Calculated properties

We ran r²SCAN ΔSCF on r²SCAN+rVV10 geometries on a Cl atom (bonded to Ta, and to W of the surface; one of 2 alike) of intact adsorbed TaCl5 on clean W(110) (surface coverage 0.88 nm⁻²) (remark: not checked against measurements; partly dissociated, with a bond stretched by over 18%; at best metastable, as a reacted form is lower) and found that its ΔE_B(Cl 2p3/2) + Φ(adsorbate-free surface), relative to the average over 5 Cl bonded to Ta in gaseous TaCl5 is -1.83 eV, its initial-state part of the Cl 2p3/2 shift (relative to Cl bonded to Ta in gaseous TaCl5, a mean over 5 such atoms, after adding the adsorbate-free surface's work function) is 0.53 eV and its final-state (screening) part of the Cl 2p3/2 shift (relative to Cl bonded to Ta in gaseous TaCl5, a mean over 5 such atoms, after adding the adsorbate-free surface's work function) is -2.36 eV.

We ran PBEsol ΔSCF on r²SCAN+rVV10 geometries on a Cl atom (bonded to Si of the surface; one of 2 alike) of reacted Cl2 (split into 2 × Cl (on Si)) on bare β-Si3N4(0001) (coverage 0.67 per nm²) (remark: not checked against measurements; the surface is metastable, as it has a lower form; other products may be lower) and found that its Cl 2p3/2 core-electron binding energy shift (ΔCEBE) relative to Cl bound to Cl in an isolated Cl2 molecule is -3.51 eV.

We ran PBEsol ΔSCF on r²SCAN+rVV10 geometries on a Cl atom (bonded to Si) of intact adsorbed SiMe2Cl2 on clean (010) face of orthorhombic NiSi (Pnma, shortest axis b) (surface coverage 0.89 nm⁻²) (remark: not checked against measurements; the thin slab distorts; the surface is metastable, as it has a lower form; at best metastable, as a reacted form is lower) and found that its core-level Cl 2p3/2 binding-energy shift (relative to Cl bonded to Si in gaseous SiMe2Cl2, after adding the adsorbate-free surface's work function) is -0.74 eV.

When a Cl atom (in Cl4W; bonded to W) of the adsorbed product of the step WCl5 → WCl4* + Cl* on bare Pd(111) (coverage 0.95 per nm²) is calculated with r²SCAN ΔSCF on r²SCAN+rVV10 geometries (remark: not checked against measurements; the product may have lower forms), the BE(Cl 2p3/2) + Φ(adsorbate-free surface) − BE(Cl 2p3/2, Cl bonded to H in HCl gas) is -4.03 eV, the Cl 2p3/2 BE shift, initial-state part (adsorbate-free surface WF added, reference: Cl bonded to H in gas-phase HCl) is 0.24 eV and the Cl 2p3/2 BE shift due to final-state effects, referenced to Cl bound to H in HCl vapor (WF of the adsorbate-free surface added to the BE) is -4.27 eV.

We ran PBEsol ΔSCF on r²SCAN+rVV10 geometries on a Cl atom (in ClH2Si; bonded to Si) of reacted SiH2Cl2 (split into ClH2Si (on O) and Cl (on Al)) on pristine am-Al2O3 surface (surface coverage 0.90 nm⁻²) (remark: not checked against measurements; one small patch, and a learned potential made the glass; other products may be lower) and found that its chemical shift ΔE_b of the chlorine 2p3/2 binding energy relative to chlorine bonded to silicon in SiH2Cl2 vapour is -0.54 eV.

When a Cl atom (bonded to 3 La of the surface) of reacted SiCl4 (split into Cl3Si (on La and O) and Cl (on La)) on hexagonal La2O3 with a bare (0001) surface (surface coverage 0.83 nm⁻²) is calculated with HSE06 ΔSCF on r²SCAN+rVV10 geometries (remark: not checked against measurements; other products may be lower; a little less sure, as it converged slowly), the chemical shift ΔE_b of the chlorine 2p3/2 binding energy relative to chlorine bonded to silicon in SiCl4 vapour is -4.40 eV.

When a Cl atom (bonded to Mo; one of 2 alike) of intact adsorbed MoOCl4 on monoclinic ZrO2(-111) hydroxylated to 4.5 bridged OH groups/nm² (surface coverage 0.75 nm⁻²) is calculated with r²SCAN ΔSCF on r²SCAN+rVV10 geometries (remark: not checked against measurements; a bond of the surface opens), the chemical shift ΔE_b of the chlorine 2p3/2 binding energy relative to chlorine bonded to molybdenum in MoOCl4 vapour is -2.95 eV, the initial-state contribution to the chlorine 2p3/2 chemical shift from chlorine bonded to molybdenum in MoOCl4 vapour is -1.92 eV and the final-state contribution to the Cl 2p3/2 core-level shift relative to Cl bonded to Mo in gas-phase MoOCl4 is -1.03 eV.

We ran r²SCAN ΔSCF on r²SCAN+rVV10 geometries on a Cl atom (in Cl3Ti; bonded to Ti) of the adsorbed product of the step TiCl3* → TiCl2* + Cl* (earlier: TiCl4 dissociates at its bond to Cl) on clean monoclinic HfO2(-111) slab (surface coverage 0.76 nm⁻²) (remark: not checked against measurements; the product may have lower forms) and found that its chemical shift ΔE_b of the chlorine 2p3/2 binding energy relative to chlorine bonded to titanium in TiCl4 vapour is -2.04 eV, its initial-state contribution to the chlorine 2p3/2 chemical shift from chlorine bonded to titanium in TiCl4 vapour is -0.97 eV and its final-state contribution to the Cl 2p3/2 core-level shift relative to Cl bonded to Ti in gas-phase TiCl4 is -1.07 eV.

We ran RPBE ΔSCF on r²SCAN+rVV10 geometries on a Cl atom (bonded to In) of intact adsorbed InCl3 on Ir(111), with a quarter layer of O in fcc hollows (2×2) (coverage 0.98 per nm²) (remark: not checked against measurements; partly dissociated, with a bond stretched by over 18%) and found that its BE(Cl 2p3/2) + Φ(adsorbate-free surface) − BE(Cl 2p3/2, Cl bonded to In in InCl3 gas) is -2.54 eV.

We ran r²SCAN ΔSCF on r²SCAN+rVV10 geometries on a Cl atom (bonded to Si, and to Al of the surface) of intact adsorbed SiHCl3 on bare AlN(10-10) (coverage 1.08 per nm²) (remark: not checked against measurements; partly dissociated, with a bond stretched by over 18%; at best metastable, as a reacted form is lower) and found that its chemical shift ΔE_b of the chlorine 2p3/2 binding energy relative to chlorine bonded to silicon in SiHCl3 vapour is -2.35 eV, its initial-state contribution to the chlorine 2p3/2 chemical shift from chlorine bonded to silicon in SiHCl3 vapour is -0.70 eV and its final-state contribution to the Cl 2p3/2 core-level shift relative to Cl bonded to Si in gas-phase SiHCl3 is -1.65 eV.

When a Cl atom (bonded to Hf; one of 4 alike) of intact adsorbed HfCl4 on Ge(100)-(2×1):H with H–Ge–Ge–H dimers (surface coverage 0.78 nm⁻²) is calculated with r²SCAN ΔSCF on r²SCAN+rVV10 geometries (remark: not checked against measurements), the chemical shift ΔE_b of the chlorine 2p3/2 binding energy relative to chlorine bonded to hafnium in HfCl4 vapour is -1.86 eV, the initial-state contribution to the chlorine 2p3/2 chemical shift from chlorine bonded to hafnium in HfCl4 vapour is -0.47 eV and the final-state contribution to the Cl 2p3/2 core-level shift relative to Cl bonded to Hf in gas-phase HfCl4 is -1.39 eV.

We ran r²SCAN ΔSCF on r²SCAN+rVV10 geometries on a Cl atom (in Cl3Si; bonded to Si; Cl-Si 2.05 Å; one of 2 alike) of the adsorbed product of the step Si2Cl6 → SiCl3* + SiCl3* (SiCl3 = trichlorosilyl) on pristine (110) facet of rutile-type TiO2 (surface coverage 0.87 nm⁻²) (remark: not checked against measurements; the product may have lower forms) and found that its chemical shift ΔE_b of the chlorine 2p3/2 binding energy relative to chlorine bonded to silicon in Si2Cl6 vapour is -2.06 eV, its initial-state contribution to the chlorine 2p3/2 chemical shift from chlorine bonded to silicon in Si2Cl6 vapour is -0.68 eV and its final-state contribution to the Cl 2p3/2 core-level shift relative to Cl bonded to Si in gas-phase Si2Cl6 is -1.38 eV.